First-principles data

According to GGA-PBEsol, SrFe$_2$HfO$_6$ [P$\bar{6}$m2] has a net magnetic moment μ of 0.98 μ_B/atom.
According to r2SCAN meta-GGA, Co3NiAl4 [Im-3m] has a net magnetic moment μ of 0.21 μ_B/atom.